Calculated properties

At the r2SCAN ΔSCF on r2SCAN+rVV10 geometries level, a surface Pt atom (bonded to 9 Pt, and to Cl of the adsorbate; level with the adsorbate-free surface's top heavy atom; one of 6 alike) beside the adsorbed product of the step MoO2Cl* → MoO2* + Cl* (earlier: MoO2Cl2 dissociates at its bond to Cl) on bare Pt(111) (coverage 0.94 per nm²) (remark: its lab check passed, but had no case like this; the program warned about the relaxation's electronic state; the product may have lower forms) shows a core-level Pt 4f7/2 binding energy (from the Fermi level, calibrated to one measured line) of 71.02 eV, a core-level Pt 4f7/2 binding-energy shift (relative to the substrate's own line) of -0.04 eV, an initial-state part of the Pt 4f7/2 shift (relative to the substrate's own line) of -0.15 eV and a final-state (screening) part of the Pt 4f7/2 shift (relative to the substrate's own line) of 0.11 eV.